First-principles data

compound; space group; case; method; result
stannite Cu2CdSnTe4; -; Ir_Cd defect, 1 in 4; optB86b-vdW; computed gap between the highest occupied and lowest unoccupied levels 0.000 eV
TiNi2Si2; I4/mmm, #139; Al_Si defect, 5.56% Al; SCAN+rVV10; D(E) averaged from about 0.4 eV below to about 0.4 eV above EF 0.658 states/eV per atom